Calculated properties

r2SCAN gives CaZn in Cmcm, No. 63 a density of electronic states at εF of 0.75 per eV per atom. HSE06 predicts that Br6NaPuSc in P-31c, No. 163 has a computed band gap of 0.89 eV. HSE06 predicts that Sr3P2F in C2/c has a computed band gap of 2.08 eV. r2SCAN+rVV10 predicts that C24H16Cd2N14O6 in P-1 has an electron band mass of 13.00 m_e. r2SCAN gives zinc metatitanate (ZnTiO3) in P-1, No. 2 a B/G ratio of 2.47, a longitudinal sound velocity of 5.14 km/s, a shear sound velocity of 2.63 km/s, an average sound velocity of 2.95 km/s, a Debye temp. of 363 K and a minimum lattice thermal conductivity κ_min of 0.99 W/mK. r2SCAN gives CaCuPt in Imma, No. 74 a density of electronic states at εF of 0.26 per eV per atom. r2SCAN predicts that ScIn2 in Cmmm has a PDOS(EF) of scandium 3d orbitals per eV per atom of Sc of 0.77, a PDOS(EF) of indium 5s orbitals per eV per atom of In of 0.054 and a PDOS(EF) of indium 5p orbitals per eV per atom of In of 0.21. r2SCAN+rVV10 gives C4F6O4Ru in P-1, No. 2 a bulk elastic modulus of 15 GPa. r2SCAN predicts that Dy2HfS5 in Pnma, No. 62 has a dNN(Hf–S) of 2.51 Å and a dNN(Dy–S) of 2.81 Å. r2SCAN+rVV10 gives GaHf2Te in Cmcm, No. 63 an absorption cross section per unit volume of a small sphere in water from 400 to 700 nm of 14 μm²/μm³ and an absorption cross section per unit volume of a small sphere in water from 700 to 1350 nm of 5.4 μm²/μm³. HSE06 gives NNa3O9P3Ti in P1, No. 1 a computed smallest direct gap of 3.10 eV. r2SCAN predicts that BaHInSi in P3m1, No. 156 has a r2SCAN-calculated gap in the absence of spin-orbit effects of 0.80 eV. r2SCAN predicts that CoRu4Sc5 in P4/mmm, No. 123 has a cell volume per atom of 16.1 Å³/atom. r2SCAN gives Au14InPd in Amm2, No. 38 a PDOS(EF) of palladium 4d orbitals per eV per atom of Pd of 0.32, a PDOS(EF) of gold 5d orbitals per eV per atom of Au of 0.088, a PDOS(EF) of indium 5s orbitals per eV per atom of In of 0.099 and a PDOS(EF) of indium 5p orbitals per eV per atom of In of 0.51. r2SCAN+U gives Br6K2LiU in Fm-3m, No. 225 a formation energy relative to the convex hull of 82 meV atom⁻¹ and a density of 3.85 g/cm3. r2SCAN predicts that Mo2NiRh9 in P-1, No. 2 has a Mo-site Vzz of 1.79 ×10²¹ V/m², a Mo quadrupolar asymmetry parameter ηQ of 0.55, an absolute value of eQV_zz/h at the molybdenum nucleus of 0.951 MHz, a highest nuclear quadrupole resonance frequency of molybdenum of 0.271 MHz, a Ni-site Vzz of 1.98 ×10²¹ V/m² and a Ni quadrupolar asymmetry parameter ηQ of 0.70.